First-principles data

r²SCAN run on NbCoSi (niobium cobalt silicide) [F-43m, cubic] finished: formation enthalpy = -0.6 eV per atom
r²SCAN run on Ag2CuNiIn4 [P-6m2], 1 + 1 superlattice finished: formation enthalpy = 0.1 eV per atom
r²SCAN run on intermetallic Ti2Co3Ir3 [R-3m, rhombohedral], SL with (m, n) = (2, 2) finished: formation enthalpy = -0.5 eV per atom
LDA run on intermetallic Ta2Pd [P4/nmm, tetragonal] (remark: doubtful: it includes the strain energy of another functional's geometry) finished: formation enthalpy = -0.2 eV per atom
GGA-PBEsol run on Ti4Ni3Pt3 [C2/m], 2 + 2 superlattice finished: formation enthalpy = -0.7 eV per atom
r²SCAN+rVV10 run on intermetallic Mo6RhGa [Pm-3, cubic] (remark: doubtful: it includes the strain energy of another functional's geometry) finished: formation enthalpy = -0.1 eV per atom
OFR2 run on intermetallic Nb5V5Pd2 [Pmmm, orthorhombic], SL with (m, n) = (1, 1) finished: formation enthalpy = 0.0 eV per atom
optPBE-vdW run on HgGeS [Pmmn, orthorhombic] finished: formation enthalpy = -0.2 eV per atom
r²SCAN+SOC run on intermetallic Ca2Pt2Zn [Immm, orthorhombic] (remark: doubtful: it includes the strain energy of another functional's geometry) finished: formation enthalpy = -0.9 eV per atom
r²SCAN run on Mo2W2Ir2PtAg [Pm], 2 + 2 superlattice finished: formation enthalpy = -0.1 eV per atom
MACE-MPA-0 (machine-learned potential) run on CoRuIrMgC [Pmm2, orthorhombic], SL with (m, n) = (4, 4) finished: formation enthalpy = -0.1 eV per atom
r²SCAN run on Zr6Si2BC [C2/m], 1 + 1 superlattice finished: formation enthalpy = -0.8 eV per atom